Computed values

r2SCAN with semicore states run on InGaZnO4 (amorphous, low density, 4.75 g/cm³), Zn atom (bonded to 4 O at 1.89 to 2.09 Å), defect-free, melt-quenched sample 8 (remark: such values missed their lab check; a learned potential made the glass) finished: ⁶⁷Zn quadrupole coupling constant (C_Q) = 26.7 MHz
r2SCAN with HSE06 band edges run on BN (F-43m), Si on N's site, in the growth that favours it most, with chemical potentials relative to the elements of 0 eV for Si and -2.57 eV for N (remark: not converged with the cell's size; not checked against measurements) finished: defect formation energy ΔHD,q (q = -1, EF = EV) = 12.71 eV
r2SCAN+rVV10//rev-vdW-DF2 run on the reaction SiHOC(CH3)(CHC(CH3)(O))* → acac* + SiH* on Ru(10-11), acac: acetylacetonate (remark: not checked against measurements) finished: ΔrE for separately adsorbed species = -1.12 eV
a collision-limit estimate on ωB97M-V//PBE0-D3(BJ) run on gas-phase reaction [BaH2]2 → 2 BaH2 (remark: not checked against measurements) finished: upper bound on log10(k∞/s⁻¹) at 200 °C = -6.3, upper bound on log10(k∞/s⁻¹) at 300 °C = -1.9, upper bound on log10(k∞/s⁻¹) at 400 °C = 1.1
r2SCAN+rVV10//rev-vdW-DF2 run on the reaction Al(CH3CH(CH2)CH3)3I* + ScI2* → Al(CH3CH(CH2)CH3)2I* + Sc(CH3CH(CH2)CH3)I2* on Al/Sc-terminated Al3Sc(111) (remark: this method puts whole depositions too far uphill; an adsorbate has partly split) finished: ΔrE for separately adsorbed species = -0.95 eV
harmonic transition-state theory on rev-vdW-DF2 run on formation of MoO(NH)Cl2* and HCl* from MoO(HCl)(NH)Cl2* on the Mo/N-terminated (001) facet of β-phase Mo2N (remark: this method missed its lab check on barriers; a lower minimum than the products' lies just after the saddle; only an estimate, as no saddle converged) finished: log10 of the reverse rate constant in s⁻¹ at 300 °C, per site at unit coverages = 9.8
HSE06 run on α-quartz SiO2 (P3221), interstitial H next to interstitial H, charge -1, spin 1/2, about C2 symmetry, nucleus: O with 2 Si at 1.58 to 1.73 Å, 2.23 Å from the atom with the most spin, mean of 2 alike (remark: this charge is never the stable one) finished: smallest-magnitude principal value of the ¹⁷O hyperfine tensor = 7.59 MHz, intermediate-magnitude principal value of the ¹⁷O hyperfine tensor = -7.86 MHz, largest-magnitude principal value of the ¹⁷O hyperfine tensor = 8.76 MHz, core correction A1c to the ¹⁷O Fermi-contact hyperfine coupling = 3.38 MHz
PBEsol ΔSCF on r2SCAN+rVV10 geometries run on clean Cu(111), surface Cu atom (bonded to 9 Cu, and to F of the adsorbate; level with the adsorbate-free surface's top heavy atom; one of 6 alike) beside reacted NF3 (split into FN (on Cu) and 2 × F (on Cu)), adsorbed at an areal density of 1.14/nm² (remark: its lab check passed, but had no case like this; other products may be lower) finished: Cu 2p3/2 binding energy (referenced to the Fermi level, calibrated to one measured line) = 932.37 eV, Cu 2p3/2 chemical shift referenced to the substrate's own Cu 2p3/2 line = -0.44 eV
RPBE//r2SCAN+rVV10 run on otherwise H-terminated 4H-SiC(0001) with bilayer steps, reaction CH3* → CH3(g) (desorption of a radical) at a surface C atom at a step's edge, H on an adjacent C, 2.62 nm² surface cell (remark: not checked against measurements) finished: E_desorption = 2.79 eV
harmonic transition-state theory on RPBE//rev-vdW-DF2 run on dissociation of adsorbed Al(N(CH3)2)2Cl into adsorbed Al(N(CH3)2)Cl and N(CH3)2 on Al-terminated RuAl(100) finished: log10 of the forward rate constant in s⁻¹ at 200 °C = 4.9, log10 of the forward rate constant in s⁻¹ at 300 °C = 6.4, log10 of the forward rate constant in s⁻¹ at 400 °C = 7.5, log10 of the reverse rate constant in s⁻¹ at 300 °C, per site at unit coverages = 10.1, log10 of the reactive sticking probability at 300 °C = -0.6
PBEsol run on Al-for-Si substitution at the (112)[1-10] symmetric tilt grain boundary in MoSi2 with the C11b structure, 1 solute atom per 0.82 nm² (remark: not checked against measurements) finished: Rice-Wang ΔW_sep per solute, most favorable free-surface site on either side of the fracture (< 0 embrittling) = 0.24 eV
PBE0-D3(BJ) run on gaseous AlMe3(PH3) finished: dipole moment = 3.48 D, highest occupied molecular orbital (HOMO) energy = -7.05 eV, calculated HOMO/LUMO gap, ΔEH-L = 6.47 eV, zero point energy = 348.3 kJ/mol, standard entropy S° at 298 K = 424 J/(mol K), harmonic wavenumber of the most intense infrared absorption = 705 cm-1
r2SCAN-D4//PBE0-D3(BJ) run on the gas-phase reaction SnMe3(CF3) → SnMe2(CF3) + Me finished: reaction enthalpy for bond cleavage at 298 K = 266.3 kJ/mol
r2SCAN+rVV10 run on Lu,Nb-codoped polar orthorhombic HfO2 (Pca2₁) with 6.25% Lu and 6.25% Nb on the cation sites, zero stress, single Hf28Lu2Nb2O64 SQS cell, homogeneous polarization switching with polar and spacer layers interchanged finished: mean anion travel with respect to the cation sublattice = 0.573 Å, path-averaged effective charge of an anion = -1.96 e
r2SCAN ΔSCF run on diamond-cubic Ge (Fd-3m), P_Ge center, at the measured lattice, charge +1, atom: Ge with 1 P at 2.42 Å and 3 Ge at 2.46 to 2.47 Å, 2.4 Å from the defect (remark: such values missed their lab check; one k-point can split like atoms by about 0.3 eV) finished: Ge 2p core-level binding energy shift from the defect-free crystal = 0.60 eV, initial-state term of ΔEB(Ge 2p) (defective minus perfect crystal) = 0.56 eV, screening contribution to the Ge 2p binding-energy shift with respect to the pristine crystal = 0.04 eV
transition-state theory on r2SCAN+rVV10 run on otherwise clean Ge(001)-(2×1) with all first-layer atoms being Si, reaction H* + H* → H2(g) (recombinative desorption) at the two atoms of one dimer (Si-H and Si-H), periodic surface cell, 2.56 nm² (remark: this method missed its lab check on barriers) finished: common logarithm of the reaction rate constant over the barrier (s⁻¹) at T = 300 °C = -7.6, common logarithm of the reaction rate constant over the barrier (s⁻¹) at T = 400 °C = -4.5, common logarithm of the reaction rate constant over the barrier (s⁻¹) at T = 500 °C = -2.1
ωB97M-V//r2SCAN+rVV10 run on amorphous Si3N4 with 4.3 NH2 and 4.3 NH per nm², reaction N-H* + Ru(EtCp)2 → N-Ru(EtCp)* + EtCpH (Ru(EtCp)2 = bis(ethylcyclopentadienyl)ruthenium) at a full inhibitor layer of CF3COOH (bound by CF3COOH + NH2* → C2O2F3* + NH3; 3.4 per nm²), less one molecule per cell,, 1.16 nm² cell (remark: not checked against measurements; its edge-sharing tetrahedra may be unusually reactive; one patch of a glass that a learned potential made; the slab has a lower form) finished: transition-state energy referenced to the reactants at infinite separation = 2.41 eV, ETS − EIS, with the adsorbed state as initial state (IS) = 3.39 eV, inhibitor-induced shift in transition-state energy (inhibited minus uninhibited surface, each at its best site) = 0.43 eV, ΔE_rxn (separated reactants → adsorbed products) = 1.56 eV, overall energy change of reaction from isolated reactants to isolated products = 2.55 eV
r2SCAN-D4//ωB97X-D3(BJ) run on gaseous CH2(SiH3)2, name: 1,3-disilapropane (remark: this method's mean absolute error is over its lab check's limit) finished: vertical ionization potential = 10.60 eV
ωB97M-V without VV10//ωB97X-D3(BJ) run on gaseous Ru(PhEt)(C4H6), name: (butadiene)(ethylbenzene)ruthenium finished: dipole moment = 2.42 D
RPBE-D3//r2SCAN+rVV10 run on clean monoclinic ZrO2(-111) substrate after WCl5 adsorption, molecularly adsorbed at 0.75 per nm² (remark: not checked against measurements; at best metastable, as a reacted form is lower in r2SCAN+rVV10) finished: ΔE_ads (negative means binding) = -2.91 eV
optB88-vdW//r2SCAN+rVV10 run on clean W(110), MoF6 adsorbed on a full inhibitor layer of 3-hexyne (bound by hexyne → C6H9* + ½ H2; 3.4 per nm²), simulation cell cross-section 1.48 nm² (remark: not checked against measurements; the adsorbed precursor is ionized, so this holds only at about one per cell) finished: E_ads of the molecule (negative = bound) = -1.30 eV
harmonic transition-state theory on rev-vdW-DF2 run on CHCCHCHCO(a) → CCHCHCO(a) + CH(a) on the molybdenum (110) surface (remark: this method missed its lab check on barriers) finished: log10 of the forward rate constant in s⁻¹ at 200 °C = 5.0, log10 of the forward rate constant in s⁻¹ at 300 °C = 6.4, log10 of the forward rate constant in s⁻¹ at 400 °C = 7.5, log10 of the reverse rate constant in s⁻¹ at 300 °C, per site at unit coverages = 4.3
harmonic transition-state theory on rev-vdW-DF2 run on reaction Ti(CH3CH(CH3)O)4(NH)* → Ti(CH3CH(CH3)OH)(CH3CH(CH3)O)3N* on N/Ti-terminated TiN(100) (remark: this method missed its lab check on barriers) finished: log10 of the forward rate constant in s⁻¹ at 200 °C = -1.4, log10 of the forward rate constant in s⁻¹ at 300 °C = 1.0, log10 of the forward rate constant in s⁻¹ at 400 °C = 2.7, log10 kr (s⁻¹) for the reverse reaction at 300 °C = 12.1
ωB97M-V/SMD//B3LYP-D4 with 12 explicit outer waters run on dissociation of C4H6O6 into H⁺ and C4H5O6⁻ in aqueous solution, ligand, in any protonation state: L-tartrate (remark: the method's mean absolute error on like measurements is 1.1 log units) finished: pK_a at 25 °C = 1.2, standard-state reaction Gibbs free energy (25 °C) = 6.6 kJ/mol